Simulation summary

a substrate-free HfO2 film with a thickness of 6 cation layers, cut parallel to the (100) plane of the polar Pca21 crystal (polar axis c, 1×2 cell, bare, doped with 2 Sm for Hf and 1 O vacancy per 51 Å² cell, dopants in the second cation layer) was studied in r2SCAN+rVV10 (remark: not checked against measurements), where its mean effective co-ordination number of samarium equals 5.9, its mean samarium bond length ⟨d⟩ equals 2.302 Å, its average atoms-in-molecules (AIM) charge on samarium equals 2.10 e, its closest Sm···Sm contact distance equals 3.58 Å, its distance from the O vacancy to the nearest Sm atom equals 1.98 Å and its avg. bond-vector change (far from dopants) equals 0.02 Å.